Relaxed structures from a DFT study of Pb on Si's site at the perfect 60° dislocation in Si (Fd-3m)

They can include metastable forms and reference structures, such as a clean host or a free molecule. Learned potentials proposed many of the starting structures, and made any amorphous part.

The defect in the dipole's cell (PbSi575, charge -2), relaxed in r2SCAN:
576
Lattice="18.2425 -18.9558 -1.0481 21.6862 18.9558 0.6063 0 0 15.3992" pbc="T T T"
Si 23.817 -0.393 -0.184
Si 25.955 0.458 -0.19
Si 17.617 -2.765 -0.063
Si 19.842 -16.201 0.007
Si 22.116 -15.396 0.02
Si 20.05 -6.721 0.049
Si 22.261 -5.921 0.048
Si 15.468 -3.601 0.005
Si 22.1 -3.556 -0.035
Si 24.306 -2.73 -0.017
Si 15.524 -15.43 0.064
Si 15.659 -13.082 0.132
Si 22.281 -13.034 0.069
Si 24.548 -12.275 0.11
Si 17.861 -12.248 0.086
Si 17.898 -9.891 0.104
Si 24.587 -9.889 0.107
Si 20.107 -9.083 0.08
Si 13.495 -6.838 0.144
Si 26.826 -6.69 0.122
Si 15.636 -5.954 0.085
Si 11.284 -3.18 0.141
Pb 29.162 -3.245 0.115
Si 13.542 -9.156 0.173
Si 26.836 -9.102 0.167
Si 29.101 -5.945 0.189
Si 11.341 -9.886 0.34
Si 10.879 -0.932 0.327
Si 31.796 -2.572 0.368
Si 32.318 -0.266 0.449
Si 9.117 -6.139 0.48
Si 38.807 -0.433 0.51
Si 34.576 0.421 0.515
Si 6.899 -6.776 0.603
Si 9.127 -3.852 0.587
Si 34.994 2.747 0.727
Si 4.965 -2.734 0.754
Si 30.805 3.84 0.894
Si 33.034 6.763 0.878
Si 5.418 -0.401 0.966
Si 7.693 0.317 1.034
Si 1.143 0.419 0.971
Si 30.816 6.127 1
Si 8.398 2.622 1.131
Si 28.592 9.873 1.14
Si 29.059 0.902 1.155
Si 28.65 3.154 1.339
Si 10.836 3.287 1.34
Si 10.841 5.74 1.295
Si 26.439 6.822 1.337
Si 13.087 9.046 1.315
Si 26.392 9.141 1.308
Si 24.283 13.077 1.348
Si 17.673 5.906 1.433
Si 24.293 5.946 1.397
Si 13.092 6.624 1.359
Si 19.884 6.706 1.432
Si 19.829 9.068 1.401
Si 15.338 9.849 1.374
Si 22.037 9.881 1.377
Si 15.389 12.241 1.372
Si 22.079 12.24 1.395
Si 17.656 13.011 1.413
Si 24.433 15.429 1.416
Si 15.619 2.718 1.495
Si 22.308 2.751 1.543
Si 17.827 3.541 1.515
Si 24.456 3.595 1.478
Si 17.836 15.375 1.463
Si 20.108 16.186 1.474
Si 13.967 -0.462 1.673
Si 20.534 -0.412 1.727
Si 16.107 0.382 1.661
Si 22.71 0.409 1.735
Si 27.162 -0.244 1.788
Si 18.782 -15.397 1.946
Si 18.748 -3.57 1.878
Si 14.365 -2.812 1.924
Si 20.931 -2.76 1.868
Si 16.553 -16.245 1.97
Si 18.947 -13.038 2.001
Si 21.181 -12.232 1.996
Si 21.226 -9.866 2.005
Si 16.799 -9.101 2.035
Si 23.461 -9.077 2.022
Si 16.735 -6.748 2.01
Si 23.422 -6.696 1.985
Si 18.919 -5.929 1.966
Si 25.657 -5.882 2.023
Si 12.351 -3.909 2.045
Si 25.503 -3.494 1.964
Si 14.59 -12.27 2.066
Si 14.615 -9.932 2.094
Si 27.975 -9.931 2.113
Si 12.428 -6.191 2.121
Si 30.24 -6.673 2.158
Si 32.52 -5.896 2.245
Si 27.677 -2.537 2.154
Si 10.235 -9.164 2.304
Si 32.707 -3.51 2.323
Si 31.193 0.708 2.267
Si 10.221 -6.862 2.365
Si 35.026 -2.772 2.369
Si 35.535 -0.441 2.443
Si 8.106 -2.945 2.547
Si 37.792 0.376 2.459
Si 5.85 -5.952 2.551
Si 5.915 -3.623 2.647
Si 33.979 3.605 2.67
Si 10.832 -0.899 2.773
Si 31.769 2.936 2.76
Si 34.068 5.937 2.774
Si 2.185 -0.393 2.897
Si 4.464 0.418 2.936
Si 8.553 -0.662 2.955
Si 4.961 2.749 2.993
Si 29.721 6.83 2.976
Si 29.694 9.134 3.035
Si 7.3 3.47 3.059
Si 7.424 5.857 3.093
Si 27.554 6.051 3.242
Si 9.709 6.594 3.198
Si 11.97 9.867 3.238
Si 25.301 9.943 3.226
Si 12.143 2.62 3.321
Si 14.283 5.866 3.306
Si 16.515 6.682 3.346
Si 23.186 6.735 3.321
Si 16.476 9.061 3.31
Si 23.128 9.089 3.295
Si 18.711 9.852 3.326
Si 18.762 12.218 3.336
Si 25.328 12.271 3.259
Si 20.996 13.029 3.331
Si 25.549 2.827 3.431
Si 14.391 3.485 3.383
Si 21.173 3.559 3.448
Si 27.651 3.724 3.37
Si 21.004 5.917 3.364
Si 21.176 15.387 3.39
Si 23.41 16.23 3.371
Si 12.679 0.3 3.499
Si 18.99 2.746 3.462
Si 17.216 -0.427 3.629
Si 19.379 0.399 3.623
Si 23.92 -0.384 3.685
Si 26.074 0.527 3.706
Si 15.479 -3.605 3.85
Si 22.084 -3.552 3.823
Si 17.625 -2.77 3.794
Si 19.847 -16.195 3.86
Si 15.494 -15.44 3.901
Si 22.118 -15.383 3.87
Si 22.286 -13.022 3.919
Si 17.855 -12.254 3.934
Si 20.104 -9.084 3.929
Si 20.049 -6.72 3.895
Si 15.636 -5.96 3.94
Si 22.26 -5.919 3.896
Si 11.206 -3 3.854
Si 24.291 -2.737 3.851
Si 15.647 -13.085 3.971
Si 24.553 -12.259 3.958
Si 17.894 -9.894 3.953
Si 24.598 -9.869 3.955
Si 26.851 -9.076 4.016
Si 13.507 -6.876 4.048
Si 26.839 -6.652 3.971
Si 29.085 -5.765 4.028
Si 29.071 -3.307 4.014
Si 13.545 -9.187 4.052
Si 11.338 -9.908 4.196
Si 31.512 -2.639 4.19
Si 32.085 -0.307 4.209
Si 9.126 -6.093 4.318
Si 34.429 0.402 4.326
Si 6.91 -6.749 4.444
Si 9.119 -3.794 4.411
Si 38.824 -0.44 4.37
Si 4.99 -2.736 4.621
Si 34.951 2.726 4.561
Si 33.025 6.738 4.736
Si 1.134 0.428 4.818
Si 30.815 3.783 4.769
Si 5.519 -0.413 4.858
Si 30.808 6.083 4.862
Si 7.863 0.295 4.972
Si 8.43 2.628 4.993
Si 28.595 9.897 4.984
Si 26.426 6.862 5.132
Si 26.389 9.174 5.127
Si 10.85 3.293 5.2
Si 10.846 5.741 5.152
Si 24.292 5.959 5.245
Si 13.097 6.617 5.217
Si 13.091 9.033 5.177
Si 15.339 9.847 5.228
Si 22.038 9.882 5.228
Si 15.388 12.238 5.227
Si 22.081 12.241 5.248
Si 24.289 13.072 5.21
Si 15.607 2.719 5.342
Si 28.727 2.985 5.323
Si 24.441 3.609 5.34
Si 17.669 5.902 5.285
Si 19.881 6.704 5.285
Si 19.828 9.068 5.253
Si 17.656 13.004 5.266
Si 17.854 15.365 5.329
Si 24.449 15.427 5.282
Si 20.116 16.182 5.331
Si 22.3 2.757 5.387
Si 17.822 3.536 5.366
Si 13.833 -0.506 5.495
Si 16.001 0.371 5.496
Si 20.544 -0.412 5.559
Si 22.708 0.414 5.551
Si 18.745 -3.574 5.735
Si 20.924 -2.76 5.724
Si 27.25 -0.311 5.683
Si 16.535 -16.243 5.811
Si 18.771 -15.4 5.793
Si 21.178 -12.234 5.847
Si 23.417 -6.701 5.835
Si 18.926 -5.932 5.817
Si 12.278 -3.741 5.808
Si 25.536 -3.504 5.796
Si 14.365 -2.815 5.761
Si 18.942 -13.042 5.851
Si 14.606 -12.285 5.922
Si 21.223 -9.868 5.855
Si 16.803 -9.1 5.886
Si 23.46 -9.079 5.872
Si 16.742 -6.746 5.861
Si 12.38 -6.066 5.937
Si 25.651 -5.887 5.875
Si 27.786 -2.636 5.88
Si 14.632 -9.957 5.954
Si 27.976 -9.918 5.961
Si 30.226 -6.617 5.983
Si 10.238 -9.146 6.144
Si 32.511 -5.878 6.089
Si 32.64 -3.488 6.124
Si 10.212 -6.842 6.204
Si 34.983 -2.765 6.189
Si 35.482 -0.433 6.248
Si 31.383 0.648 6.224
Si 37.762 0.38 6.286
Si 5.868 -5.948 6.407
Si 8.169 -2.945 6.421
Si 29.103 0.884 6.405
Si 5.962 -3.616 6.511
Si 34.02 3.611 6.534
Si 31.828 2.932 6.633
Si 34.084 5.94 6.629
Si 2.167 -0.388 6.729
Si 4.425 0.433 6.746
Si 4.963 2.757 6.835
Si 29.712 6.851 6.815
Si 8.756 -0.72 6.913
Si 7.301 3.489 6.899
Si 7.425 5.872 6.937
Si 29.697 9.152 6.876
Si 9.71 6.607 7.046
Si 27.582 3.894 7.134
Si 27.505 6.177 7.059
Si 23.133 9.095 7.146
Si 11.961 9.902 7.07
Si 25.319 9.918 7.086
Si 25.347 12.256 7.114
Si 12.146 2.588 7.18
Si 14.388 3.472 7.239
Si 14.281 5.855 7.162
Si 21.011 5.915 7.214
Si 16.512 6.678 7.197
Si 23.192 6.745 7.171
Si 16.474 9.056 7.162
Si 18.709 9.849 7.178
Si 18.758 12.214 7.189
Si 20.991 13.025 7.182
Si 21.173 15.382 7.244
Si 23.398 16.235 7.216
Si 18.991 2.746 7.312
Si 25.564 2.804 7.255
Si 21.175 3.556 7.301
Si 17.212 -0.423 7.443
Si 12.743 0.273 7.425
Si 23.822 -0.397 7.516
Si 19.387 0.399 7.452
Si 25.961 0.452 7.508
Si 17.608 -2.765 7.636
Si 19.844 -16.199 7.707
Si 22.119 -15.39 7.719
Si 20.047 -6.722 7.748
Si 22.258 -5.923 7.747
Si 15.461 -3.602 7.705
Si 22.098 -3.558 7.664
Si 24.307 -2.736 7.683
Si 15.507 -15.442 7.764
Si 15.653 -13.09 7.832
Si 22.287 -13.026 7.769
Si 17.856 -12.252 7.786
Si 24.555 -12.262 7.81
Si 17.895 -9.894 7.804
Si 24.599 -9.87 7.807
Si 20.105 -9.084 7.78
Si 13.494 -6.838 7.843
Si 26.844 -6.647 7.821
Si 15.635 -5.954 7.784
Si 29.098 -3.304 7.836
Si 11.285 -3.18 7.841
Si 13.541 -9.156 7.873
Si 26.852 -9.072 7.866
Si 29.094 -5.76 7.885
Si 11.34 -9.885 8.04
Si 10.879 -0.932 8.028
Si 31.541 -2.638 8.052
Si 32.246 -0.331 8.146
Si 9.117 -6.139 8.18
Si 38.806 -0.434 8.21
Si 34.523 0.387 8.215
Si 6.9 -6.776 8.302
Si 9.127 -3.852 8.287
Si 34.974 2.722 8.426
Si 4.97 -2.734 8.453
Si 30.806 3.84 8.593
Si 33.034 6.764 8.577
Si 5.421 -0.4 8.665
Si 7.695 0.318 8.733
Si 1.141 0.421 8.671
Si 30.816 6.127 8.699
Si 8.4 2.623 8.831
Si 28.592 9.873 8.839
Si 29.056 0.916 8.852
Si 28.649 3.165 9.038
Si 10.837 3.288 9.04
Si 10.841 5.742 8.995
Si 26.439 6.823 9.037
Si 13.084 9.054 9.014
Si 26.392 9.142 9.007
Si 24.285 13.076 9.048
Si 17.673 5.905 9.133
Si 24.292 5.95 9.093
Si 13.091 6.628 9.059
Si 19.884 6.705 9.132
Si 19.83 9.067 9.101
Si 15.336 9.854 9.074
Si 22.038 9.881 9.078
Si 15.381 12.247 9.072
Si 22.081 12.238 9.095
Si 17.65 13.012 9.112
Si 24.44 15.427 9.115
Si 15.619 2.715 9.194
Si 22.308 2.751 9.24
Si 17.826 3.541 9.215
Si 24.454 3.6 9.167
Si 17.823 15.376 9.162
Si 20.1 16.187 9.174
Si 13.967 -0.463 9.373
Si 20.531 -0.412 9.423
Si 16.107 0.38 9.361
Si 22.707 0.408 9.429
Si 27.187 -0.284 9.451
Si 18.779 -15.396 9.643
Si 18.74 -3.571 9.574
Si 25.539 -3.494 9.638
Si 14.363 -2.813 9.626
Si 20.92 -2.761 9.559
Si 16.549 -16.247 9.667
Si 18.947 -13.039 9.7
Si 21.18 -12.231 9.695
Si 21.226 -9.866 9.704
Si 16.797 -9.102 9.734
Si 23.462 -9.075 9.721
Si 16.734 -6.749 9.71
Si 23.42 -6.696 9.683
Si 18.917 -5.931 9.665
Si 25.654 -5.879 9.72
Si 12.35 -3.909 9.746
Si 27.784 -2.606 9.676
Si 14.588 -12.271 9.765
Si 14.614 -9.933 9.793
Si 27.976 -9.923 9.81
Si 30.226 -6.625 9.837
Si 12.428 -6.192 9.821
Si 32.511 -5.888 9.947
Si 10.235 -9.163 10.004
Si 32.639 -3.503 9.986
Si 34.983 -2.771 10.048
Si 31.183 0.707 9.966
Si 10.221 -6.862 10.065
Si 35.521 -0.446 10.135
Si 8.108 -2.945 10.247
Si 37.781 0.376 10.153
Si 5.851 -5.953 10.251
Si 5.918 -3.624 10.347
Si 33.976 3.603 10.368
Si 10.833 -0.9 10.474
Si 31.767 2.933 10.458
Si 34.067 5.935 10.472
Si 2.188 -0.393 10.594
Si 4.466 0.42 10.633
Si 8.554 -0.662 10.654
Si 4.963 2.751 10.691
Si 29.72 6.83 10.674
Si 29.694 9.134 10.735
Si 7.301 3.473 10.757
Si 7.426 5.862 10.791
Si 27.554 6.051 10.943
Si 9.71 6.599 10.896
Si 11.961 9.896 10.92
Si 25.302 9.942 10.927
Si 12.144 2.62 11.02
Si 14.285 5.862 11.001
Si 16.516 6.683 11.044
Si 23.188 6.733 11.02
Si 16.476 9.062 11.008
Si 23.13 9.087 10.995
Si 18.712 9.851 11.024
Si 18.761 12.217 11.032
Si 25.329 12.27 10.959
Si 20.996 13.028 11.029
Si 25.552 2.825 11.106
Si 14.392 3.482 11.081
Si 21.174 3.558 11.147
Si 27.653 3.725 11.072
Si 21.005 5.916 11.063
Si 21.182 15.385 11.082
Si 23.414 16.23 11.066
Si 12.68 0.3 11.199
Si 18.991 2.745 11.161
Si 17.216 -0.428 11.329
Si 19.379 0.398 11.321
Si 23.917 -0.383 11.375
Si 26.073 0.525 11.36
Si 22.082 -3.553 11.501
Si 17.626 -2.771 11.494
Si 24.288 -2.737 11.515
Si 19.847 -16.195 11.556
Si 15.493 -15.44 11.599
Si 22.118 -15.383 11.568
Si 22.286 -13.022 11.617
Si 17.855 -12.254 11.633
Si 20.104 -9.084 11.627
Si 20.048 -6.721 11.595
Si 15.635 -5.961 11.64
Si 22.26 -5.92 11.594
Si 15.479 -3.606 11.55
Si 29.072 -3.308 11.638
Si 11.206 -3 11.556
Si 15.647 -13.085 11.67
Si 24.553 -12.259 11.656
Si 17.894 -9.894 11.652
Si 24.598 -9.87 11.654
Si 26.851 -9.076 11.714
Si 13.507 -6.877 11.748
Si 26.838 -6.652 11.667
Si 29.084 -5.766 11.733
Si 13.545 -9.188 11.752
Si 11.337 -9.909 11.895
Si 31.51 -2.639 11.894
Si 32.081 -0.306 11.907
Si 9.126 -6.093 12.018
Si 34.427 0.401 12.023
Si 6.91 -6.749 12.144
Si 9.119 -3.794 12.112
Si 38.824 -0.44 12.059
Si 4.99 -2.736 12.319
Si 34.949 2.725 12.259
Si 33.023 6.737 12.435
Si 1.134 0.428 12.512
Si 30.812 3.781 12.467
Si 5.519 -0.413 12.556
Si 30.806 6.081 12.561
Si 7.863 0.295 12.671
Si 8.43 2.628 12.691
Si 28.595 9.897 12.684
Si 10.846 5.741 12.848
Si 26.427 6.861 12.833
Si 26.389 9.173 12.828
Si 10.85 3.293 12.898
Si 24.295 5.951 12.941
Si 13.098 6.616 12.904
Si 13.092 9.032 12.853
Si 15.338 9.848 12.924
Si 22.039 9.881 12.927
Si 15.387 12.24 12.924
Si 22.081 12.24 12.946
Si 24.289 13.072 12.909
Si 15.608 2.718 13.041
Si 28.727 2.978 13.026
Si 24.447 3.597 13.03
Si 17.67 5.902 12.984
Si 19.882 6.703 12.985
Si 19.829 9.067 12.952
Si 17.656 13.004 12.96
Si 17.855 15.365 12.996
Si 24.449 15.427 12.979
Si 20.117 16.183 13.013
Si 22.301 2.757 13.085
Si 17.823 3.535 13.065
Si 13.835 -0.507 13.195
Si 16.003 0.371 13.196
Si 22.709 0.414 13.247
Si 20.547 -0.413 13.256
Si 27.217 -0.26 13.341
Si 18.753 -3.573 13.432
Si 20.935 -2.761 13.416
Si 27.668 -2.568 13.384
Si 16.539 -16.241 13.507
Si 18.774 -15.4 13.49
Si 18.942 -13.042 13.549
Si 21.177 -12.236 13.545
Si 23.417 -6.703 13.534
Si 18.927 -5.931 13.516
Si 12.28 -3.742 13.509
Si 25.486 -3.506 13.463
Si 14.367 -2.816 13.462
Si 14.607 -12.284 13.621
Si 21.222 -9.87 13.554
Si 16.804 -9.1 13.585
Si 23.458 -9.083 13.571
Si 16.744 -6.745 13.561
Si 12.38 -6.067 13.637
Si 25.652 -5.891 13.571
Si 14.632 -9.957 13.653
Si 27.976 -9.925 13.658
Si 30.242 -6.665 13.664
Si 10.238 -9.146 13.844
Si 32.518 -5.882 13.793
Si 32.703 -3.49 13.798
Si 10.212 -6.842 13.904
Si 35.025 -2.767 13.869
Si 35.497 -0.43 13.939
Si 31.387 0.649 13.924
Si 37.773 0.38 13.979
Si 5.867 -5.948 14.107
Si 8.167 -2.945 14.121
Si 29.102 0.868 14.108
Si 5.96 -3.615 14.211
Si 34.02 3.612 14.232
Si 31.827 2.935 14.331
Si 34.084 5.941 14.327
Si 2.165 -0.389 14.425
Si 4.423 0.431 14.444
Si 4.961 2.755 14.533
Si 29.712 6.85 14.514
Si 8.755 -0.72 14.612
Si 7.3 3.486 14.598
Si 7.423 5.869 14.636
Si 29.697 9.151 14.575
Si 9.709 6.602 14.743
Si 27.582 3.889 14.836
Si 27.506 6.173 14.759
Si 23.134 9.09 14.845
Si 11.973 9.872 14.753
Si 25.319 9.918 14.786
Si 25.346 12.257 14.814
Si 12.146 2.589 14.879
Si 14.388 3.474 14.936
Si 14.28 5.858 14.857
Si 21.012 5.915 14.914
Si 16.512 6.677 14.895
Si 23.195 6.738 14.87
Si 16.473 9.056 14.858
Si 18.708 9.849 14.875
Si 18.759 12.215 14.884
Si 20.991 13.025 14.879
Si 21.167 15.383 14.934
Si 23.394 16.234 14.911
Si 18.994 2.745 15.011
Si 25.561 2.806 14.958
Si 21.178 3.555 15.001
Si 17.215 -0.423 15.144
Si 12.743 0.274 15.124
Si 19.392 0.398 15.152
